Calculated properties

Calculations on Sn4TeSeS2 in P2/m, no. 10 with r2SCAN+rVV10 yield an elastic constant (C11) of 93.4 GPa, an elastic constant (C12) of 27.4 GPa, an elastic constant (C13) of 41.7 GPa, an elastic constant (C22) of 96.2 GPa, an elastic constant (C23) of 44.2 GPa and an elastic constant (C33) of 79.3 GPa.

With r²SCAN, we obtain for Sc3AlO in Cmcm, no. 63 an elastic constant (C44) of 88.5 GPa, an elastic constant (C55) of 76.0 GPa and an elastic constant (C66) of 83.5 GPa.

With r2SCAN+rVV10, we obtain for C11H12N2O in P21, no. 4 a bulk modulus of 13 GPa.

With r2SCAN+rVV10, we obtain for C14H19N7 in P-1, no. 2 a distance to the next valence band of 0.00 eV.